Calculations on the reaction Ru(EtCp)2 → C14H17Ru* + H* (by C-H scission; Ru(EtCp)2 = bis(ethylcyclopentadienyl)ruthenium) at a full inhibitor layer of trimethoxy(propyl)silane (bound by Si(nPr)(OMe)3 → SiC5H13O2* + CH2O* + ½ H2; 2.0 per nm²) on pristine W(110) (in-plane cell area 1.48 nm²) with r²SCAN+rVV10 (remark: the inhibitors move aside, over an unknown barrier) yield a transition-state Bader charge of the reacting W atom of 0.28 e, a transition-state Bader charge of the reacting C atom of -0.25 e and a transition-state Bader charge of the reacting H atom of -0.16 e.